Simulation summary

compound  symmetry  system  method  remark  result  measured
SrAgZnSi₂  No. 119  -  HSEsol  -  electronic density of states near the Fermi level (within about 0.4 eV) 0.189 states/eV per atom  -
RbK₂TeH  No. 123  Bi_Te center, substituted fraction x = 1/8  PBEsol+D3(BJ)  doubtful: differences from other cells or methods may come from unequal k-meshes, smearings or other settings  maximum local spin moment 0.440 Bohr magnetons  -
TiP₂O₆F₂  No. 147  Ge_P center, substituted fraction x = 1/6  PET-OMat-S+D3(BJ) (machine-learned potential)  doubtful: it relaxed to a cell whose proportions differ from the given one's by over 8%  substitutional energy 3.91 eV  -
Sr₂RuFeO₆  No. 12  -  r²SCAN  -  maximum local spin moment 3.993 Bohr magnetons  -
barium orthothiosilicate  No. 40  -  PBEsol  -  hole effective mass mh* harmonically averaged over directions 1.253 m_e  -
K₂LiCrF₆  No. 225  Ba_K center, substituted fraction x = 1/8  PBEsol  -  calculated widest gap in the density of states around EF 1.994 eV; calculated electronic gap between occupied and empty levels 0.000 eV  -
V₄AlSe₈  No. 216  neutral Alᵢ center, supercell size: 26 atoms, reference: pure elements  r²SCAN  doubtful: the cells may be in different spin or electronic states, so their differences needn't come from the stated change  formation energy 0.24 eV  -
(100)-oriented ZrMoSi surface  No. 62  slab thickness = 6.9 Å  PBEsol  -  E_vac − EF 3.09 eV  -
NiBiTe  No. 156  -  PBEsol  -  electronic density of states near the Fermi level (within about 0.4 eV) 0.474 states/eV per atom  -
zinc-blende BeSe  F-43m  Pt substituting for Be, 1 in 27  DD-r2SCANH  -  calculated widest gap in the density of states around EF 1.643 eV; net spin magnetic moment per cell 2 Bohr magnetons; maximum local spin moment 0.876 Bohr magnetons  undoped BeSe (adamantine, F-43m): band gap = 4.3 eV (300 K)
Fe₆ZrGe₄  No. 166  -  r2SCAN+rVV10  not the ground state  total magnetic moment per atom 1.47 μ_B/atom  -
PtPd₄Ni₄  No. 139  Fe_Ni center, substituted fraction x = 1/12  r2SCAN+rVV10  -  substitutional energy -0.76 eV  -